crystal; symmetry; case; theory; ionization energy [eV]
cesium hexafluoroantimonate (CsSbF6); R-3, #148; (11-20) facet, 11.3 Å thick film; r2SCAN; 9.98